Calculated properties

Q: What does r2SCAN give for Zn diffusion via vacancies in MoN (molybdenum mononitride) [Pnma, no. 62] (on Mo's site, paired with a vacancy of Mo, axes b < c < a) (remark: not checked against measurements; the perfect host can distort, which makes this less sure; a structure wasn't relaxed in its final electronic state)?
A: The solute-vacancy binding energy (positive if they attract) is 0.48 eV.

Task: estimate the r2SCAN result for an In atom (bonded to 4 O; 2.86 Å from the defect) at an O vacancy (charge +2; the missing O was bonded to 1 In and 2 Ga; nearest metals Ga at 2.2 Å, Ga at 2.4 Å, Ga at 2.8 Å, Ga at 2.8 Å and In at 2.9 Å) in non-crystalline In-Ga oxide of metal composition In:Ga = 1:5 (remark: not checked against measurements; a learned potential made the glass; without the cell's charged background, about 0.2 eV higher per unit of positive charge; with the core hole its sign may differ).
Answer: initial-state In 1s binding-energy shift (relative to its element's mean in the defect-free film) 0.66 eV and initial-state In 1s binding-energy shift (relative to the same atom without the defect) 0.45 eV

Task: estimate the r²SCAN on HSE06 geometries result for substitutional Pd on the Si site in 4H-silicon carbide [P6₃mc, no. 186] (4H polytype, charge -1, spin 3/2, on the hexagonal site of Si, about C3v symmetry, nucleus: C with 4 Si at 1.87 to 1.89 Å, 4.77 Å from the atom with the most spin, mean of 6 alike) (remark: in a test radical the isotropic part was over 25% off the all-electron value).
Answer: isotropic ¹³C hyperfine coupling a 6.08 MHz and axial ¹³C hyperfine coupling b (A∥ = a + 2b) 1.21 MHz

Task: estimate the r²SCAN molecular dynamics result for the recoil ejection of I from the surface of Si(100)(2×1) with H–Si–Si–H dimers after replacement of H by I to a coverage of 1.7 × 10¹⁴ atoms/cm² (kick along the outward normal to the I atom, which has 1 I-Si bond to the surface and is outermost, 1.18 nm² cell at 0 K) (remark: this method missed its lab check on differences between elements' cohesive energies; from the kinematics of one elastic head-on hit from behind, so not a sputtering threshold).
Answer: minimum He ion energy to give the threshold recoil 35.0 eV, minimum Ne ion energy to give the threshold recoil 8.77 eV, minimum Ar ion energy to give the threshold recoil 5.70 eV, minimum Kr ion energy to give the threshold recoil 4.34 eV, minimum Xe ion energy to give the threshold recoil 4.16 eV and minimum electron energy to give the threshold recoil 201 keV

Task: estimate the r²SCAN with a full core hole result for an O atom (neighbours Ga at 1.83 Å (which has 4 O), Zn at 1.99 Å (4 O), Zn at 2.12 Å (4 O), Zn at 2.13 Å (5 O)) in non-crystalline Ga-Zn oxide of metal composition Ga:Zn = 1:2 (defect-free, quenched sample 2, 1 eV broadening, energy scale calibrated to ZnO's measured peak) (remark: not checked against measurements; a learned potential made the glass).
Answer: peak cross-section of the O K-edge absorption (1st of 3 peaks) 0.95 Mb, peak cross-section of the O K-edge absorption (2nd of 3 peaks) 1.04 Mb and peak cross-section of the O K-edge absorption (3rd of 3 peaks) 0.41 Mb

Task: estimate the PBEsol ΔSCF on r²SCAN+rVV10 geometries result for an O atom (in OH; bonded to H, and to As of the surface; donating an H bond to O) of reacted H2O2 (split into OH (on As) and OH (on Ga)) on bare In₀.₅Ga₀.₅As (110) substrate (coverage 0.69 per nm²) (remark: not checked against measurements; the alloy is an ordered stand-in; other products may be lower).
Answer: core-level O 1s binding-energy shift (relative to O bonded to H and O in gaseous H2O2) -5.36 eV

Q: What does RPBE//rev-vdW-DF2 give for the reaction Al(CH3CH(CH2)CH3)(MeCp)* → Al(CH3CH(CH2)CH3)* + (MeCp)* on Al/Sc-terminated Al3Sc(111) (remark: this method puts whole depositions too far uphill)?
A: The reaction energy (each species adsorbed separately) is -0.91 eV.

Q: What does r²SCAN+rVV10 give for a free-standing (110) film of 6 cation layers cut from rutile (P42/mnm) TiO2 (2×1 cell, bare, doped with 1 Hf for Ti per 38 Å² cell, dopants in the second cation layer) (remark: not checked against measurements; the k-mesh can miss a band edge)?
A: The ionisation energy (face near the dopants) is 7.88 eV, the ionisation energy (far face) is 7.61 eV, the electron affinity (face near the dopants) is 5.54 eV, the electron affinity (far face) is 5.26 eV and the computed band gap (counting any surface states) is 2.34 eV.